Calculated properties

Crystal	Space group	System	Theory	Result
zinc-blende InP	F-43m	interstitial Cr	HSE06 hybrid DFT	nearest-neighbour distance dNN of Cr (neighbour: P), charge +2 2.47 Å; nearest-neighbour distance dNN of Cr (neighbour: P), charge +1 2.55 Å
zinc-blende GaP	-	substitutional chromium impurity at the gallium site	HSE06 hybrid DFT	nearest-neighbour distance dNN of Cr (neighbour: P), charge -2 2.37 Å; Cr dopant offset from the lattice site at q = -2 0.04 Å